1. tetragonal Ruddlesden–Popper La4310, +1.5% uniaxial deformation along [001], cell otherwise fixed: PBEsol density of states within about 0.4 eV of the Fermi energy 0.240 states/eV per atom, spin polarisation near the Fermi level -4.65 %, strain energy per atom 2.214 meV per atom, longitudinal stress in uniaxial tension (+) or compression (−) 4.059 GPa